{"compound": "Cr5Se6Ti", "space_group": "P-31m, #162", "method": "MACE-MPA-0 (machine-learned potential)", "remark": "doubtful: the cell and its end members may not have kept one structure", "mixing energy relative to TiSe and CrSe in the P63/mmc structure [meV per atom]": 20.88}